| Formula | Theory | Hf-I distance in the transition state (breaking bond) [Å] | Magnitude of the transition state's imaginary frequency (rigid slab) [cm-1] | Net Bader charge on the adsorbate in the transition state [e] | Zero-point correction to the forward barrier [eV] |
|---|---|---|---|---|---|
| the reaction Hf(NH)I3* → Hf(NH)I2* + I* on Hf/N-terminated HfN(100) | rev-vdW-DF2 | 5.18 | 13 | -1.15 | -0.01 |